Computed values

[PBE] rutile stannic oxide (space group P4₂/mnm, No. 136): calculated largest gap near EF = 0.994 eV, calculated energy gap between occupied and unoccupied states = 0.994 eV; vs experimental value: band gap = 3.5 eV (n-type electrode)
[HSEsol] SnSiO₄ (space group Cmmm, No. 65), neutral Sn on the Si site, 24 atoms/cell: calculated largest gap near EF = 4.156 eV, calculated energy gap between occupied and unoccupied states = 4.156 eV